DFT results

Task: estimate the SevenNet-0 (machine-learned potential) result for NaPSe3 (space group C2/m).
Answer: volume 29.5 Å³ per atom

Q: What does PBEsol give for CuZrF6 (space group C2/m) (remark: without LO-TO splitting)?
A: The top optical phonon is 651 cm⁻¹.